First-principles data

amorphous Hf2Si2O5N2, one He atom, at one cell's bottleneck, in a ring of 2 Hf, 2 Si, 2 N and 2 O atoms, centred 1.84 Å from the nearest atom of the undisturbed glass, closest contact He to O 2.06 Å | transition-state theory on r2SCAN+rVV10 (remark: not checked against measurements; a learned potential made the glass; uncertain by an order of magnitude or more; a real film may be far more permeable) | log10 permeability coefficient (mol m⁻¹ s⁻¹ Pa⁻¹) for that cell at 25 °C, dilute gas -41.9 | log10 permeability coefficient (mol m⁻¹ s⁻¹ Pa⁻¹) for that cell at 200 °C, dilute gas -31.3 | log10 permeability coefficient (mol m⁻¹ s⁻¹ Pa⁻¹) for that cell at 400 °C, dilute gas -26.0 | log10 permeability coefficient (mol m⁻¹ s⁻¹ Pa⁻¹) for that cell at 900 °C, dilute gas -20.6